{"formula": "monoclinic cesium thorium tin telluride (Cs2ThSnTe4)", "sg": "P2/m, No. 10", "xc": "r2SCAN+rVV10", "energy separation ΔE to the next valence band [eV]": 0.64}
{"formula": "monoclinic potassium cobalt oxide (K5Co2O6)", "sg": "C2/c, No. 15", "xc": "r2SCAN+U", "net magnetic moment μ [Bohr magnetons per atom]": 0.0}
{"formula": "orthorhombic Ba-Sr-Pd compound BaSrPd2", "sg": "Pmc21, No. 26", "xc": "r²SCAN", "orbital-resolved DOS at EF for Ba 5d (eV⁻¹ per Ba atom)": 0.18, "orbital-resolved DOS at EF for Sr 4d (eV⁻¹ per Sr atom)": 0.12, "orbital-resolved DOS at EF for Pd 4d (eV⁻¹ per Pd atom)": 0.065}
{"formula": "orthorhombic Se5Sr2Te", "sg": "P21212, No. 18", "xc": "r2SCAN+rVV10", "electric field gradient Vzz at Te [×10²¹ V/m²]": 11.5, "(Vxx − Vyy)/Vzz at the Te site": 0.37}